Calculated properties

## Ge dangling bond (back-bonds to two Ge and one Si) near the interface of SiO2 on strain-relaxed Si0.25Ge0.75(001), 0.5 Å into the Si0.25Ge0.75 from interface 2, total charge 0, reaction: Ge• + HCl → Ge-Cl + H
r2SCAN+rVV10 results
remark: one path at one site in one model; the released atom ends up bonded, not free; the reactants have a lower arrangement; not checked against measurements
relative energy of the initial state (zero: separated neutral dangling bond and HCl gas molecule): 0.30 eV